Li substituting for Na in NaBH3 (space group P-1) (1 in 12) was studied in PBEsol+D3 (remark: doubtful: it includes the strain energy of another functional's geometry), where its substitution energy equals 0.05 eV.